[optB88-vdW//rev-vdW-DF2] reaction Cu(acac)* → Cu(CH3C(O)CHC(CH2)O)* + H* on Al-terminated θ-CuAl2(001), acac: acetylacetonate (remark: the same calculation in rev-vdW-DF2 missed its lab check; the surface itself rearranges): forward activation barrier from the adsorbed reactant = 1.51 eV